Computed values

[r²SCAN linear response] Co3Si [Fm-3m, cubic], transition: Curie: MFA Curie temperature from linear-response J_ij = 1439 K, θ_CW (linear response) = 1409 K, magnon bandwidth from linear-response theory = 898 meV
[r²SCAN linear response, mean field] Be4MnN4F [I-4, tetragonal], transition: Curie: MFA Curie temperature from linear-response J_ij = 79 K
[r²SCAN linear response] Cs3Co2O5 [P1, triclinic], transition: Curie: MFA Curie temperature from linear-response J_ij = 851 K, θ_CW (linear response) = -814 K, magnon bandwidth from linear-response theory = 124 meV, spin stiffness D from linear-response theory = 651 meV Å²
[r²SCAN linear response, mean field] ordered W0.5Mo0.5Cl3 [C2, monoclinic], transition: Curie: MFA Curie temperature from linear-response J_ij = 471 K